First-principles data

When CaRuIn₅ [P4/mmm] is calculated with r2SCAN meta-GGA, the absorption of a small sphere in water (400 to 700 nm) is 13 μm²/μm³ and the absorption of a small sphere in water (700 to 1350 nm) is 4.6 μm²/μm³.

We ran r2SCAN+U on SrMnF₆ [R-3] and found that its field gradient Vzz (Sr) is 0.182 ×10²¹ V/m², its field gradient's asymmetry (Sr) is 0.00, its quadrupole coupling size (Sr) is 1.35 MHz, its highest NQR line (Sr) is 0.224 MHz, its field gradient Vzz (Mn) is -0.24 ×10²¹ V/m² and its field gradient's asymmetry (Mn) is 0.00.

When Fr2NaIrF6 [Fm-3m] is calculated with r2SCAN meta-GGA, the energy of formation is -2.49 eV/atom.

When BaSrCa₂Se₄ [P2/m] is calculated with r2SCAN meta-GGA, the r2SCAN gap without the coupling is 2.36 eV.